Calculated properties

| formula | space group | system | functional | remark | result | experiment |
|---|---|---|---|---|---|---|
| ZrRu2Sb | P4/mmm, no. 123 | - | DFT (PBEsol) | - | lowest q = 0 optical phonon frequency ν_opt (minus sign if imaginary) 115.8 cm⁻¹; basal-plane ρ_e-ph at 300 K 81.65 μΩ-cm; c-axis electron-phonon resistivity at 300 K 28.17 μΩ-cm; λ_ep 0.468; electron mean free path at 300 K 4.234 nm | - |
| LuScAs2O8 | I-4m2, no. 119 | +4.5% shear, axes [001] and [100] | PET-MAD-S 1.6 (machine-learned potential) | - | strain energy per atom 5.956 meV per atom; τ 3.503 GPa | - |
| Zn3Cd2In2S8 | F222 | -3.6% biaxial strain in the (001) plane | r2SCAN meta-GGA | - | lowest q = 0 optical phonon frequency ν_opt (minus sign if imaginary) 35.43 cm⁻¹ | - |
| Zr3Mo | P4/nmm, no. 129 | - | r2SCAN meta-GGA | - | atomic volume 21.0 Å3/atom | - |
| Mo3Ru | Immm, no. 71 | - | DFT (PBEsol) | - | computed band gap 0.00 eV | Mo3Ru (phase not stated): band gap 0 eV (a metal, no gap) |
| chalcopyrite CuAlS2 | - | (110) plane strained biaxially by +3% | DFT-LDA | - | lowest q = 0 optical phonon frequency ν_opt (minus sign if imaginary) 86.15 cm⁻¹ | - |
| HfZr2O | Cmmm, no. 65 | keeping the HfTi2O lattice | HSE06 hybrid DFT | - | computed band gap 0.00 eV | - |
| PtNi3O6 | R3, no. 146 | (0001) plane strained biaxially by +3% | r2SCAN meta-GGA | without LO-TO splitting | highest Γ-point phonon frequency 611 cm⁻¹ | - |